First-principles data

We ran PET-MAD-S 1.6 (machine-learned potential) on BeCu2SiSe2S2 (Amm2, no. 38) (1 + 1 superlattice) and found that its formation enthalpy is -0.6 eV atom⁻¹.
We ran PET-OMat-S (machine-learned potential) on PdPtNi6 (P-3m1, no. 164) (2 + 2 superlattice) and found that its formation enthalpy is 0.0 eV atom⁻¹.
When RuPtCuAl3 (Cmmm, no. 65) (2 + 2 superlattice) is calculated with DFT-PBEsol, the formation enthalpy is -0.7 eV atom⁻¹.
When Fe3CoPdPt (P2/m) (1 + 1 superlattice) is calculated with vdW-DF2 (remark: doubtful: it includes the strain energy of another functional's geometry), the formation enthalpy is 0.1 eV atom⁻¹.
We ran PET-OMat-S (machine-learned potential) on Ti4CrWAl4 (P4/m, no. 83) and found that its formation enthalpy is -0.1 eV atom⁻¹.
When CsRbCaMgSb2 (Pmm2) (1 + 1 superlattice) is calculated with PET-OMat-S (machine-learned potential), the formation enthalpy is -0.7 eV atom⁻¹.
We ran DFT-PBEsol on LiMgYAg (F-43m, no. 216) (1 + 1 superlattice) and found that its formation enthalpy is -0.1 eV atom⁻¹.
When Rh2AlIn (P-3m1, no. 164) (3 + 3 superlattice) is calculated with DFT-r2SCAN, the formation enthalpy is -0.8 eV atom⁻¹.